First-principles data

Within PBE0-D3(BJ)//ωB97X-D3(BJ), the gas-phase ion-pair formation e⁻ + Hf(NMe2)4 → Hf(NMe2)3⁺ + NMe2⁻ + e⁻ (remark: not checked against measurements) is found to have a 0 K thermochemical threshold energy of 8.79 eV.
free-standing 2H-WS₂ monolayer with Ag at the W site was studied in HSE06 (remark: a lower bound, as the guest's own compounds aren't counted; not checked against measurements), where its E_form of the neutral defect, W-rich, Ag reference: fcc bulk equals 7.11 eV and its E_form of the neutral defect, S-rich, Ag reference: fcc bulk equals 4.36 eV.